Calculated properties

r2SCAN+rVV10 predicts that pseudomorphic Zn on bare MgO(100) (2 monolayers) has an electronic work function (EWF) of 4.37 eV, a shortest bond from the contact layer to a substrate O atom of 2.35 Å, an average Bader charge of the first-layer atoms of -0.03 e and a layer-resolved Hirshfeld spin moment per atom of the top layer, absolute value of 0.00 μ_B. optB88-vdW//rev-vdW-DF2 gives the surface reaction CH<sub>3</sub>C(CH<sub>2</sub>)C(CH<sub>3</sub>)CH<sub>2</sub>O_ads → CH<sub>3</sub>C(CH<sub>2</sub>)C(CH<sub>3</sub>)CHO_ads + H_ads on single-crystal Ru(10-15) (remark: not checked against measurements) a reaction energy with each species adsorbed separately of -0.69 eV. r2SCAN+rVV10//rev-vdW-DF2 predicts that the sublimation Zn2(S2CNEt2)4(s) → Zn2(S2CNEt2)4(g) (2 formula units per primitive cell of the P21/c molecular crystal) (remark: the same calculation in rev-vdW-DF2 missed its lab check on differences between like compounds) has an electronic energy change on sublimation (no vibrational terms) of 259.1 kJ/mol and a Δ<sub>sub</sub>H at 298 K of 254.9 kJ/mol. PBEsol ΔSCF on HSE06 geometries predicts that a Zn atom (bonded to 4 O at 1.93 to 2.05 Å; 5.3 Å into the amorphous InGaZn4O7 from the interface) in a stack of amorphous InGaZn<sub>4</sub>O<sub>7</sub> capped with amorphous Al<sub>2</sub>O<sub>3</sub> (remark: atoms' shifts narrowly missed their lab check; one small model of the interface) has a ΔBE(Zn 2p) vs. the amorphous InGaZn<sub>4</sub>O<sub>7</sub> interior mean of 0.14 eV, a Zn 2p binding-energy shift in the initial-state approximation, referenced to the mean line inside the amorphous InGaZn<sub>4</sub>O<sub>7</sub> layer of 0.15 eV and a final-state contribution to the Zn 2p core-level shift relative to the mean line inside the amorphous InGaZn<sub>4</sub>O<sub>7</sub> of -0.01 eV. PBEsol (partly with r2SCAN force constants) + T-matrix and Boltzmann transport predicts that As-site N in zincblende gallium arsenide (zero net charge) (remark: the same calculation in r2SCAN missed its lab check) has a n<sub>defect</sub> for a 10% reduction in κ<sub>L</sub> at room temperature of 3e+19 cm^-3 and a n<sub>defect</sub> for a 50% reduction in κ<sub>L</sub> at room temperature of 5.4e+20 cm^-3. ωB97X-D3(BJ) predicts that gaseous CH2=C=O⁺ (doublet, cation of: ketene) has a total Hirshfeld charge of the CH<sub>2</sub> moiety of 0.49 e, a net Hirshfeld charge on the carbon atom carrying no hydrogen atoms of 0.42 e, an O partial atomic charge (Hirshfeld) of 0.09 e, a sum of Hirshfeld atomic spin populations over the CH<sub>2</sub> group of 0.68, a Hirshfeld spin on the C not bound to H of 0.12 and a net Hirshfeld spin population at the O site of 0.20. B3LYP-D4/C-PCM predicts that the aqueous cleavage of the V-O bond of VO(OH)2-OVO(OH)2 (a cluster model of V2O5) by acid hydrolysis with H3O⁺ (3 further explicit waters, etchant at 1 mol/L, hydrolysis) (remark: this method missed its lab check; probably too high, as the hydronium must stay beside the bond; the metal has fewer neighbors than in many solids, so may react far more easily than its film; the metal may hold too few waters; ωB97M-V's barriers on metals are below measured ones; forms with a further bridge, which can be much lower, were left out) has a free energy difference at 25 °C between the two points that fix the ωB97M-V barrier (upper minus lower) of 66.7 kJ/mol. LC-ωPBE-D3(BJ)/SMD//B3LYP-D4 predicts that Si-N bond scission by aqueous H<sub>3</sub>PO<sub>4</sub> in Si(OH)<sub>3</sub>-NH<sub>2</sub> (a model cluster for Si3N4) (3 additional explicit H₂O, etchant at 1 mol L⁻¹, associative reaction path) (remark: this method missed its lab check; the change with temperature is unreliable; ωB97M-V's Si-N barriers are far below those from measured etch rates) has a log10(k<sub>Eyring</sub>/s⁻¹) per bond at 80 °C with 1 mol/L etchant of 8.1 and a log10(k<sub>Eyring</sub>/s⁻¹) per bond at 160 °C with 1 mol/L etchant of 9.0.